Calculated properties

Compound & Symmetry & System & Functional & Remark & Result & observed \\
\hline
TiNbRh4Al2 & Pmm2 & - & r²SCAN+rVV10 & - & density of states within about 0.2 eV of the Fermi energy 0.651 states/eV per atom & - \\
Ag & Im-3m & - & RPBE & doubtful & density of states within about 0.2 eV of the Fermi energy 0.284 states/eV per atom & - \\
RuCoPtSi6 & Imm2 & -0.5% isotropic strain within the (100) plane & WC & - & density of states within about 0.2 eV of the Fermi energy 0.360 states/eV per atom & - \\
Pt3PdGeSi3 & Pm & -1.5% isotropic strain within the (010) plane & DFT-PBEsol & - & density of states within about 0.2 eV of the Fermi energy 0.233 states/eV per atom; strain energy 4.354 meV per atom; mean in-plane stress σ∥ (positive = tensile) -3.028 GPa & - \\
Hf2Ni & I4/mcm & - & DFT-PBE & - & density of states within about 0.2 eV of the Fermi energy 0.945 states/eV per atom & - \\
NiCu3 & Cmmm & -1.2% isotropic strain within the (100) plane & DFT-PBE & - & density of states within about 0.2 eV of the Fermi energy 0.526 states/eV per atom; average electron speed at the Fermi level 4.779 10⁵ m/s; strain energy 3.016 meV per atom; mean in-plane stress σ∥ (positive = tensile) -3.155 GPa & - \\
EuGaAl3 & I-4m2 & (001) biaxial strain, ε∥ = +2%, ε⊥ = 0 & DFT-PBEsol & doubtful & density of states within about 0.2 eV of the Fermi energy 0.386 states/eV per atom; degree of spin polarisation around EF 38.23 % & - \\
Co2Ni2GeSi3 & Pm & - & DFT-PBEsol & - & density of states within about 0.2 eV of the Fermi energy 0.345 states/eV per atom & - \\
GeSiCSn & P3m1 & - & rev-vdW-DF2 & - & density of states within about 0.2 eV of the Fermi energy 0.184 states/eV per atom & - \\
Au3In2Ag & C2/m & at 2 GPa & r²SCAN+rVV10 & - & density of states within about 0.2 eV of the Fermi energy 0.268 states/eV per atom & - \\
TaSi3C4 & Cm & at the lattice parameters of GeSi3C4 & DFT-PBEsol & - & density of states within about 0.2 eV of the Fermi energy 0.333 states/eV per atom & - \\
AgCu2Co & P-6m2 & - & RPBE & - & density of states within about 0.2 eV of the Fermi energy 0.651 states/eV per atom; average electron speed at the Fermi level 4.589 10⁵ m/s; degree of spin polarisation around EF -49.56 %; highest spin moment of any atom 1.678 μ_B & - \\
calcite-type iron carbonate & - & - & DFT-PBEsol & - & density of states within about 0.2 eV of the Fermi energy 0.924 states/eV per atom; degree of spin polarisation around EF -100 %; highest spin moment of any atom 3.392 μ_B & ordered moment = 5 μB (calcite type, for Fe, neutron diffraction) \\
CuGaSi & P4/nmm & - & DFT-r2SCAN & - & density of states within about 0.2 eV of the Fermi energy 0.254 states/eV per atom & - \\
TaSiCSn & Pmm2 & - & DFT-PBEsol & doubtful & density of states within about 0.2 eV of the Fermi energy 0.529 states/eV per atom & - \\
ordered Si0.5Ge0.5 & I-4m2 & - & r²SCAN+rVV10 & - & density of states within about 0.2 eV of the Fermi energy 0.347 states/eV per atom; average electron speed at the Fermi level 13.68 10⁵ m/s & - \\
cubic Laves phase ScAl2 & - & - & RPBE & - & density of states within about 0.2 eV of the Fermi energy 0.607 states/eV per atom & - \\
AgCuAu2Sn2 & Immm & (010) biaxial strain, ε∥ = +2%, ε⊥ = 0 & vdW-DF-cx & doubtful: it relaxed to a cell whose proportions differ from the given one's by over 8% & density of states within about 0.2 eV of the Fermi energy 0.337 states/eV per atom; strain energy 10.08 meV per atom; mean in-plane stress σ∥ (positive = tensile) 3.991 GPa & - \\
ordered TaGe0.5Si1.5 & Amm2 & at the lattice parameters of W2GeSi3 & LAK & - & density of states within about 0.2 eV of the Fermi energy 0.242 states/eV per atom & - \\
MoReS4 & - & nanosheet, -1.6% equibiaxial in-plane strain & DFT-PBEsol & doubtful: the average over energy may be far from the value at the Fermi level itself, and can even change the other way & density of states within about 0.2 eV of the Fermi energy 0.491 states/eV per atom & - \\
Ti4TaCN4 & Imm2 & - & DFT-r2SCAN & - & density of states within about 0.2 eV of the Fermi energy 0.402 states/eV per atom & - \\
titanium (Ti) & P6/mmm & - & rev-vdW-DF2 & doubtful: the average over energy may be far from the value at the Fermi level itself, and can even change the other way & density of states within about 0.2 eV of the Fermi energy 0.994 states/eV per atom & - \\
Mn2Fe3 & Fmmm & -3.6% isotropic strain within the (001) plane & DFT-PBEsol & - & density of states within about 0.2 eV of the Fermi energy 1.236 states/eV per atom; degree of spin polarisation around EF 31.69 %; highest spin moment of any atom 1.958 μ_B; strain energy 48.63 meV per atom; mean in-plane stress σ∥ (positive = tensile) -22.16 GPa & - \\
ZrPtSi2 & Pmn21 & - & DFT-PBEsol & - & density of states within about 0.2 eV of the Fermi energy 0.266 states/eV per atom & - \\